Q: What does PET-OMAD-S (machine-learned potential) give for As2 La1 Rh2 in P4/nmm, tetragonal (biaxially strained by +0.75% in the (001) plane)?
A: The volume is 18 Å³ per atom.